First-principles data

1. the reaction CH3CH2OH* → CH3CHOH* + H* on Mo(110) precovered with 1.1 PhMe per nm², 1.75 nm² cell: r²SCAN+rVV10//rev-vdW-DF2 (remark: the same calculation in rev-vdW-DF2 missed its lab check on clean surfaces' barriers; any barrier to entering the layer is left out) TS energy vs. gas-phase reactant -0.25 eV